Calculated properties

HSE06+D3 run on C4H8N2O4 (C2/m), shear strain of +2.4% between the [100] and [010] directions finished: calculated energy gap = 4.4 eV
OFR2 run on V2SnS6 (C2/m), moments aligned ferromagnetically finished: calculated energy gap = 0.0 eV
HSE06+D3 run on C14H24Si2 (C2/m) (remark: doubtful: two programs disagree under rVV10) finished: electron effective mass m* = 2.33 mₑ
DFT-r2SCAN run on Al3In2N3P2 (R3m), uniaxial strain ε = +1.5% along [0001] finished: cell length a = 3.501 Å, c lattice constant = 45.40 Å, density = 4.286 g/cm^3, average distance from each atom to its closest neighbor = 2.080 Å, shortest N–neighbor distance in the first coordination shell = 1.901 Å, maximum first-shell bond length around nitrogen = 2.174 Å
optB88-vdW run on In2SSe2 (Cc) finished: E_f = -0.6 eV/atom
DFT-PBEsol run on Cd2ZnC10N4O8H14Cl4 (P-1) (remark: doubtful) finished: electron effective mass m* = 6.13 mₑ
PBEsol+D3 run on La2MgPbO5 (Immm), with the lattice vectors of BaMgLa2O5 finished: electron effective mass m* = 0.43 mₑ
DFT-r2SCAN run on PdTcO4 (P2_1/c), biaxially strained by +3% in the (001) plane finished: maximum first-shell bond length around oxygen = 2.194 Å, strain component in the direction normal to (001) = -2.467 %
HSEsol run on GaInSe2 (P3m1) finished: calculated energy gap = 1.2 eV
mTASK run on double perovskite cesium sodium indium chloride (remark: doubtful) finished: direction-averaged hole mass m_h (harmonic mean) = 1.978 mₑ
DFT-PBEsol run on Cr4N3 (I4/mmm) (remark: doubtful) finished: volume = 9 Å3/atom
DFT-PBEsol run on Pt9Fe2Mn (P4/mmm) (remark: not the ground state) finished: net spin moment = 1.1 μB per atom